DFT results

We ran unimolecular rate theory on ωB97M(2)//PBE0-D3(BJ) on gaseous Nb((CH3)3CN)(N(CH3)2)3 (partial pressure 10 Pa in 100 Pa of N2) (remark: the same calculation in ωB97M-V missed its lab check on main-group rates) and found that its log10 of an upper bound on the total one-step unimolecular decomposition rate in s⁻¹ (300 °C) is -2.0 and its log10 of an upper bound on the total one-step unimolecular decomposition rate in s⁻¹ (400 °C) is 1.1.